Calculated properties

3C-SiC (F-43m), P on Si's site next to a vacancy of Si, 3C polytype, charge -1, spin 1, about Cs symmetry, nucleus: P with 4 C at 1.70 to 1.85 Å, part of the defect, 3.71 Å from the atom with the most spin
functional: HSE06
∫(ρ↑ − ρ↓) dV over the atom's Voronoi cell: -0.001 electrons

Ge, complex formed by In on a lattice site and N on a lattice site (In_Ge–N_Ge), at the measured lattice, charge -1, spin 1/2, about C3v symmetry, nucleus: Ge with 4 Ge at 2.45 to 2.46 Å, 8.27 Å from the atom with the most spin, mean of 6 alike
functional: r2SCAN on HSE06 geometries
remark: the cell is far too small for this state; sensitive to the k-mesh
∫(ρ↑ − ρ↓) dV over the atom's Voronoi cell: 0.009 electrons

monoclinic HfO2 (P21/c), N on O's site next to interstitial Cu, charge -1, spin 1/2, on the O site with 4 Hf at a mean 2.20 Å, about C1 symmetry, nucleus: Hf with 7 O at 2.07 to 2.29 Å and 1 Cu at 2.68 Å, 2.68 Å from the atom with the most spin
functional: PBEsol on HSE06 geometries
remark: this charge is never the stable one
∫(ρ↑ − ρ↓) dV over the atom's Voronoi cell: 0.142 electrons

HfZrO4 (Pc), Al on Hf's site next to Ta on Hf's site, polar orthorhombic phase, Hf and Zr in alternate (001) planes, charge +1, spin 1/2, about C1 symmetry, nucleus: Ta with 7 O at 1.92 to 2.28 Å, part of the defect, 4.18 Å from the atom with the most spin
functional: PBEsol on HSE06 geometries
∫(ρ↑ − ρ↓) dV over the atom's Voronoi cell: 0.000 electrons

Si, complex formed by the vacancy and a Li interstitial (V_Si–Li_i), charge +1, spin 1, about C3v symmetry, nucleus: Si with 4 Si at 2.35 to 2.36 Å, 3.69 Å from the atom with the most spin, mean of 6 alike
functional: PBEsol on HSE06 geometries
∫(ρ↑ − ρ↓) dV over the atom's Voronoi cell: 0.030 electrons

Si2N2O (Cmc21), Co on Si's site, charge -1, spin 2, about C1 symmetry, nucleus: Si with 1 O at 1.63 Å and 3 N at 1.68 to 1.74 Å, 2.96 Å from the atom with the most spin
functional: r2SCAN on HSE06 geometries
∫(ρ↑ − ρ↓) dV over the atom's Voronoi cell: 0.015 electrons

zinc-blende SiGe (#216), Si-site Zn (Zn_Si), an ordered alloy, charge -1, spin 1/2, about Cs symmetry, nucleus: Ge with 3 Si at 2.38 to 2.39 Å and 1 Zn at 2.50 Å, with the most spin
functional: HSE06
remark: probably depends on the cell's size
∫(ρ↑ − ρ↓) dV over the atom's Voronoi cell: 0.227 electrons
net s-electron spin within the atom's projector augmented-wave sphere: 0.014 electrons
p-projected spin magnetization within the atom's PAW sphere: 0.130 electrons
d contribution to the site's PAW-sphere spin magnetisation: 0.001 electrons

monoclinic ZrO2 (P21/c), Tc on Zr's site, charge -3, spin 1, about C1 symmetry, nucleus: Zr with 7 O at 2.13 to 2.30 Å and 1 Tc at 2.71 Å, 2.71 Å from the atom with the most spin
functional: r2SCAN on HSE06 geometries
remark: this charge is never the stable one; the ground state is unsure
∫(ρ↑ − ρ↓) dV over the atom's Voronoi cell: -0.081 electrons

hafnon (HfSiO4), complex formed by Si-site Al and Si-site P (Al_Si–P_Si), charge -1, spin 1/2, about C1 symmetry, nucleus: Hf with 8 O at 2.10 to 2.27 Å, 3.49 Å from the atom with the most spin
functional: r2SCAN on HSE06 geometries
remark: this charge is never the stable one
∫(ρ↑ − ρ↓) dV over the atom's Voronoi cell: 0.010 electrons

β-Ga2O3, complex formed by O-site F and Ga-site Li (F_O–Li_Ga), charge +2, spin 3/2, on the Ga site with 4 O at a mean 1.84 Å and the O site with 4 Ga at a mean 2.01 Å, about Cs symmetry, nucleus: Ga with 6 O at 1.93 to 2.06 Å, 4.4 Å from the atom with the most spin, mean of 2 alike
functional: DD-PBE0 on HSE06 geometries
remark: the ground state is unsure
∫(ρ↑ − ρ↓) dV over the atom's Voronoi cell: -0.006 electrons

A-La2O3, La-site Mn (Mn_La), charge +1, spin 3/2, about Cs symmetry, nucleus: La with 7 O at 2.36 to 2.70 Å, 3.95 Å from the atom with the most spin, mean of 2 alike
functional: r2SCAN on HSE06 geometries
remark: this charge is never the stable one
∫(ρ↑ − ρ↓) dV over the atom's Voronoi cell: 0.001 electrons

cubic Y2O3 (#206), complex formed by O-site N and a H interstitial (N_O–H_i), charge -1, spin 1/2, about C1 symmetry, nucleus: Y with 6 O at 2.24 to 2.39 Å, 3.75 Å from the atom with the most spin
functional: PBEsol on HSE06 geometries
remark: this charge is never the stable one
∫(ρ↑ − ρ↓) dV over the atom's Voronoi cell: 0.132 electrons

aluminum nitride AlN, complex formed by Al-site Ge and N-site O (Ge_Al–O_N), charge -1, spin 1/2, about C1 symmetry, nucleus: Al with 1 O at 1.84 Å and 3 N at 1.90 to 1.96 Å, 2.77 Å from the atom with the most spin
functional: HSE06
remark: this charge is never the stable one
∫(ρ↑ − ρ↓) dV over the atom's Voronoi cell: 0.118 electrons
net s-electron spin within the atom's projector augmented-wave sphere: 0.007 electrons
p-projected spin magnetization within the atom's PAW sphere: 0.022 electrons
d contribution to the site's PAW-sphere spin magnetisation: 0.012 electrons

indium phosphide InP, complex formed by P-site S and a P monovacancy (S_P–V_P), charge +1, spin 1/2, about C1 symmetry, nucleus: In with 3 P at 2.56 to 2.62 Å and 1 In at 3.23 Å, 4.08 Å from the atom with the most spin
functional: HSE06
remark: this charge is never the stable one
∫(ρ↑ − ρ↓) dV over the atom's Voronoi cell: 0.134 electrons
net s-electron spin within the atom's projector augmented-wave sphere: 0.039 electrons
p-projected spin magnetization within the atom's PAW sphere: 0.066 electrons
d contribution to the site's PAW-sphere spin magnetisation: 0.005 electrons

gallium phosphide GaP, Ga-site Nb (Nb_Ga), charge +1, spin 1/2, about D2d symmetry, nucleus: Ga with 4 P at 2.35 to 2.41 Å, 3.88 Å from the atom with the most spin, mean of 4 alike
functional: HSE06
∫(ρ↑ − ρ↓) dV over the atom's Voronoi cell: -0.001 electrons
p-projected spin magnetization within the atom's PAW sphere: -0.002 electrons
d contribution to the site's PAW-sphere spin magnetisation: -0.001 electrons

rutile SnO2 (#136), complex formed by Sn-site In and Sn-site Sb (In_Sn–Sb_Sn), charge +1, spin 1/2, about Cs symmetry, nucleus: Sn with 6 O at 2.01 to 2.17 Å, 2.17 Å from the atom with the most spin
functional: PBEsol on HSE06 geometries
∫(ρ↑ − ρ↓) dV over the atom's Voronoi cell: -0.005 electrons